Calculated properties

Compound	Case	Method	Remark	(+2/0) charge transition level above the VBM of amorphous In$_{2}$O$_{3}$ [eV]
V_O defect in the interface region of a-HfO$_{2}$ on a-In$_{2}$O$_{3}$	at a depth of 2.0 Å in amorphous HfO$_{2}$ from interface 1	HSE	one site in one model; one charge is only metastable; includes a wider rearrangement of the stack; a lower structure may be missing; this method missed its lab check	3.37